First-principles data

| Formula | Space group | System | measured | Theory | Remark | Result |
|---|---|---|---|---|---|---|
| PbSn5Se6 | C2/m, monoclinic | - | - | HSE03 | - | average volume per atom 28 Å³ per atom |
| Sr4SnAs | Cmcm, orthorhombic | - | - | PET-OMAD-S (machine-learned potential) | - | incompressibility 27 GPa |
| InLaPt2Al2 | P-3m1, trigonal | - | - | PBEsol | - | ΔEf -0.8 eV/atom |
| AsSeCl | P3m1, trigonal | ε_biax = +1.5% in the (0001) plane | - | PET-MAD-S 1.6+D3(BJ) (machine-learned potential) | - | average volume per atom 24 Å³ per atom |
| LiMg2NTe | P4/mmm | - | - | r2SCAN | - | average volume per atom 16 Å³ per atom |
| CsZnI3 | Cmc2_1, orthorhombic | pressurized to 3 GPa | - | r2SCAN | - | wavenumber of the lowest-lying optical phonon at the Brillouin zone centre (negative if imaginary) 25.03 cm^-1; mean electronic dielectric constant ε∞ 4.056; mean long-wavelength refractive index 2.014 |
| Ti4CuGaN2 | P-6m2, hexagonal | - | - | PBEsol | - | wavenumber of the lowest-lying optical phonon at the Brillouin zone centre (negative if imaginary) 76.27 cm^-1; phonon-limited basal-plane resistivity at 300 K 43.50 uOhm cm; phonon-induced electrical resistivity in the c direction at 300 K 72.17 uOhm cm; total EPC strength λ 0.549; conduction-electron mean free path at 300 K 3.674 nm |
| Ag2ScInS4 | I-4, tetragonal | - | - | PBEsol | - | ε(0) 10 |
| Sr2PtZn3 | R-3m, rhombohedral | - | - | r2SCAN | - | D(E) averaged from about 0.2 eV below to about 0.2 eV above EF 0.547 states/eV per atom; direction-averaged Drude plasma frequency 5.308 eV; ωp (basal plane) 5.452 eV; ωp ∥ c 5.009 eV; direction-averaged resistivity scaling figure of merit (ρ0λ) 11.43 10⁻¹⁶ Ω m²; basal-plane ρλ 10.62 10⁻¹⁶ Ω m² |
| wolframite indium tantalate | P2/c, monoclinic | [010] axis strained uniaxially by +1% | - | HISS | - | calculated band gap Eg 6.2 eV |
| chalcopyrite cadmium tin arsenide | I-42d, tetragonal | - | band gap = 0.26 eV (chalcopyrite, 0 K) | HSEsol | - | calculated direct band gap 0.180 eV |
| Mg2Zn2S3Te | P3m1 | at 4 GPa | - | HSE06 | - | average volume per atom 22 Å³ per atom |
| LuHf2Ir3Co3In3 | Imm2, orthorhombic | - | - | PET-OMat-S (machine-learned potential) | not the ground state | ΔEf -0.5 eV/atom |
| InAlPAs | P3m1 | - | - | DD-r²SCANH | - | calculated band gap Eg 2.2 eV |
| Sn2TiS2Se4 | P3m1, trigonal | - | - | PET-OMAD-S+D3(BJ) (machine-learned potential) | - | wavenumber of the lowest-lying optical phonon at the Brillouin zone centre (negative if imaginary) 28.68 cm^-1 |
| BaLaZn2Ge2 | P-3m1, trigonal | - | - | PBEsol | - | D(E) averaged from about 0.2 eV below to about 0.2 eV above EF 0.610 states/eV per atom; G_VRH 40.97 GPa; E_Hill 100.1 GPa; elastic tensor component C11 132.2 GPa; elastic tensor component C12 31.27 GPa; elastic tensor component C13 32.93 GPa |
| Ba2Ru | P63mc | - | - | PBEsol | - | D(E) averaged from about 0.2 eV below to about 0.2 eV above EF 0.943 states/eV per atom |
| BaInBO3F2 | P6_3/m, hexagonal | - | - | PBEsol | - | ΔEf -2.7 eV/atom |
| Rb2Ra2O3 | C2/m | - | - | PBEsol | - | average volume per atom 26 Å³ per atom |
| InAl2As3 | Pmn2_1, orthorhombic | - | - | MGGAC | - | electron effective mass 0.34 m0 |
| TiSn3Se8 | P2/m, monoclinic | - | - | r²SCAN+D3(BJ) | - | D_calc 5.671 g/cm³; mean nearest-neighbour (NN) spacing 2.654 Å; cell length a 6.586 Å; unit-cell parameter b 3.762 Å; lattice constant c 12.24 Å; ∠(a, c) of the conventional cell 90.57 ° |
| TiSi4C5 | P3m1, trigonal | - | - | RPA@r²SCAN | - | ΔEf -0.2 eV/atom |
| Li2GeF6 (lithium hexafluorogermanate) | P-31m, trigonal | - | - | PBEsol | without LO-TO splitting | highest Γ-point phonon frequency 590 cm^-1 |
| SrAg2Al3 | P6/mmm, hexagonal | - | - | PET-MAD-S 1.6 (machine-learned potential) | without LO-TO splitting | highest Γ-point phonon frequency 318 cm^-1 |
| L12 Pt3Cu | Pm-3m | - | - | PBEsol | - | average volume per atom 14 Å³ per atom |
| NaBC | P6_3/mmc, hexagonal | - | - | HSE06 | - | calculated direct band gap 1.959 eV |
| Ga2Al4N5P | P3m1 | +2.25% biaxial strain in the (11-20) plane, other dimensions held | - | PBEsol | - | D(E) averaged from about 0.4 eV below to about 0.4 eV above EF 0.073 states/eV per atom; elastic strain energy 14.32 meV atom⁻¹; half-trace of the in-plane stress tensor (compression negative) 7.987 GPa |
| MgZnO2 | P4/nmm, tetragonal | [100] axis strained uniaxially by -1.5% | - | r2SCAN | - | lattice constant c 8.527 Å; D_calc 5.343 g/cm³; mean nearest-neighbour (NN) spacing 2.104 Å; minimum first-shell distance around O 2.103 Å; maximum first-shell O–neighbour separation r_max 2.163 Å; strain averaged over the two transverse directions 0.381 % |
| BaMnCoP2 | I-4m2 | - | - | r2SCAN | doubtful: the cells may be in different spin or electronic states, so their differences needn't come from the stated change | average volume per atom 18 Å³ per atom |
| Ca3CuAl3Ge2 | P-62m, hexagonal | - | - | PBEsol | - | elastic tensor component C33 134.1 GPa; elastic tensor component C44 65.86 GPa; isotropic Poisson ratio (VRH) 0.177; longitudinal sound velocity vl (polycrystalline) 5.964 km/s; shear sound speed (polycrystalline) 3.737 km/s; Debye temperature ΘD from the average sound velocity 452.9 K |
| GdSnN | P4/nmm, tetragonal | - | - | r2SCAN | without LO-TO splitting | highest Γ-point phonon frequency 525 cm^-1 |
| Mg2Rh2P | P4/mbm, tetragonal | - | - | PET-OMat-S (machine-learned potential) | without LO-TO splitting | highest Γ-point phonon frequency 378 cm^-1 |